r2SCAN+rVV10 gives the reaction O-ZrCl3* + H2O + H2O → O-ZrCl2(OH)* + HCl + H2O (co-reactant's ligand exchange; following O-H* + ZrCl4 → O-ZrCl3* + HCl; the grafted Zr is bonded to one O and one OH of the surface) on α-cristobalite SiO2(101) with 4.9 single silanols per nm² (1.63 nm² cell) (remark: not checked against measurements) a co-adsorption energy of both molecules before reaction (negative if bound) of -1.90 eV, a reaction energy (from the separated reactants to the separated products) of 0.27 eV, a reaction energy (from the separated reactants to the adsorbed products, before desorption) of -0.74 eV and a desorption energy of both gaseous products of 1.01 eV.
rev-vdW-DF2//r2SCAN+rVV10 gives the etch step (*Si)Si(OH)3 + H2O(g) + NH3(g) → *SiH + NH3(g) + Si(OH)4(g) (H2O breaking the last Si-Si back bond, with NH3 as the proton's relay; once the site has reacted with 2 H2O) on Si(100)-(2×1) passivated with one H per dimer atom (two per dimer) (surface unit cell of 1.18 nm²) (remark: not checked against measurements) a co-adsorption energy of both molecules before reaction (negative if bound) of -0.99 eV, a reaction energy (from the separated reactants to the separated products) of -0.99 eV, a reaction energy (from the separated reactants to the adsorbed products, before desorption) of -1.59 eV and a desorption energy of both gaseous products of 0.60 eV.